First-principles data

With transition-state theory on PBEsol, we obtain for an isolated Mg adatom at the B-type step (triangular microfacet) on Pd(111) (remark: the same calculation in r2SCAN+rVV10 missed its lab check on barriers; the program warned about an electronic state) a rate per path of hopping along the step's foot (25 °C) of 1.7e+08 s⁻¹, a rate per path of hopping along the step's foot (100 °C) of 1.2e+09 s⁻¹, a rate per path of hopping along the step's foot (250 °C) of 1.1e+10 s⁻¹ and a rate per path of hopping along the step's foot (400 °C) of 3.8e+10 s⁻¹. With transition-state theory on RPBE with r2SCAN+rVV10's prefactor, we obtain for a single Zr adatom at an A step (with a square microfacet) of Re(0001) (remark: the same calculation in r2SCAN+rVV10 missed its lab check on barriers) a rate per path of hopping along the step's foot (25 °C) of 3.1e+09 s⁻¹, a rate per path of hopping along the step's foot (100 °C) of 1.2e+10 s⁻¹ and a rate per path of hopping along the step's foot (250 °C) of 5.3e+10 s⁻¹. Calculations on an isolated Ag adatom at a close-packed step edge of Ir(100) with transition-state theory on r2SCAN+rVV10 (remark: this method missed its lab check on barriers) yield a rate per path of hopping along the step's foot (25 °C) of 6.8e+06 s⁻¹, a rate per path of hopping along the step's foot (100 °C) of 9.2e+07 s⁻¹, a rate per path of hopping along the step's foot (250 °C) of 1.8e+09 s⁻¹ and a rate per path of hopping along the step's foot (400 °C) of 9.3e+09 s⁻¹. With transition-state theory on PBEsol with r2SCAN+rVV10's prefactor, we obtain for a single Nb adatom at a close-packed step of Cu(100) (remark: the same calculation in r2SCAN+rVV10 missed its lab check on barriers; the adatom is metastable, as it's lower once it enters or rearranges the surface; functionals disagree on its spin) a rate per path of hopping along the step's foot (25 °C) of 1.8e+06 s⁻¹, a rate per path of hopping along the step's foot (100 °C) of 3.2e+07 s⁻¹, a rate per path of hopping along the step's foot (250 °C) of 8.1e+08 s⁻¹ and a rate per path of hopping along the step's foot (400 °C) of 4.9e+09 s⁻¹. With transition-state theory on r2SCAN+rVV10, we obtain for an isolated Zn adatom at the B-type step (triangular microfacet) on Al(111) (remark: this method missed its lab check on barriers) a rate per path of hopping along the step's foot (25 °C) of 6.4e+06 s⁻¹, a rate per path of hopping along the step's foot (100 °C) of 8.6e+07 s⁻¹, a rate per path of hopping along the step's foot (250 °C) of 1.7e+09 s⁻¹ and a rate per path of hopping along the step's foot (400 °C) of 8.6e+09 s⁻¹. With transition-state theory on r2SCAN+rVV10 with PBEsol's prefactor, we obtain for an isolated Ni adatom at the B-type step (triangular microfacet) on Pt(111) (remark: this method missed its lab check on barriers; the slab's magnetism may be an artefact) a rate per path of hopping along the step's foot (25 °C) of 3.3e+06 s⁻¹, a rate per path of hopping along the step's foot (100 °C) of 4.8e+07 s⁻¹, a rate per path of hopping along the step's foot (250 °C) of 1e+09 s⁻¹ and a rate per path of hopping along the step's foot (400 °C) of 5.6e+09 s⁻¹. Calculations on an isolated Co adatom at a close-packed step edge of V(110) with transition-state theory on r2SCAN+rVV10 with PBEsol's prefactor (remark: this method missed its lab check on barriers; the adatom is metastable, as it's lower once it enters or rearranges the surface; functionals disagree on its spin) yield a rate per path of hopping along the step's foot (25 °C) of 4.2e+07 s⁻¹, a rate per path of hopping along the step's foot (100 °C) of 3.9e+08 s⁻¹, a rate per path of hopping along the step's foot (250 °C) of 4.9e+09 s⁻¹ and a rate per path of hopping along the step's foot (400 °C) of 2e+10 s⁻¹. Calculations on one Mo adatom at the A step of Zr(0001), the step with a square microfacet with transition-state theory on PBEsol (remark: the same calculation in r2SCAN+rVV10 missed its lab check on barriers) yield a rate per path of hopping along the step's foot (25 °C) of 0.058 s⁻¹, a rate per path of hopping along the step's foot (100 °C) of 35 s⁻¹, a rate per path of hopping along the step's foot (250 °C) of 51000 s⁻¹ and a rate per path of hopping along the step's foot (400 °C) of 2.9e+06 s⁻¹.